DFT results

As measured, PtBi2 (Pa-3) has a density of 13.526 g/cm³ (pyrite, 298 K). At the r2SCAN meta-GGA level, insizwaite (platinum dibismuthide) shows a density of 13.13 g/cm³, an energy above competing phases of 11 meV/atom, a cohesive energy of 3.68 eV/atom and a states at Fermi level of 0.28 per eV per atom.